Computed values

Crystal  Symmetry  Case  Functional  Remark  Result
gaseous NHiPr  -  name: isopropylaminyl radical  r²SCAN-D4//ωB97X-D3(BJ)  not checked against measurements  first vertical ionization energy 9.79 eV; adiabatic ionization potential with rearrangement of the cation 4.91 eV; EA_v 0.45 eV; vertical electron detachment energy of the anion 0.66 eV
BBr3(a) → BBr2(a) + Br(a) on the W(110) facet  -  -  optB88-vdW//rev-vdW-DF2  the same calculation in rev-vdW-DF2 missed its lab check; the saddle is mainly another motion than the bond's breaking  activation barrier relative to the adsorbed reactant 0.06 eV; saddle-point energy with respect to the gaseous reactant -0.76 eV
gas-phase reaction e + LaF2 → LaF + F⁺ + 2e  -  -  B2GP-PLYP-D3(BJ)//ωB97X-D3(BJ)  not checked against measurements  thermodynamic threshold energy at 0 K 23.96 eV
AlPt  P2_13  suspended (100)-oriented film, 2.93 nm in thickness,, 24 atomic layers, both faces Al/Pt-terminated and cut 0.92 Å above the next Al/Pt layer  PBEsol + non-self-consistent spin-orbit coupling on rescaled r²SCAN geometries  -  density of states at the Fermi level 0.136 states/(eV atom)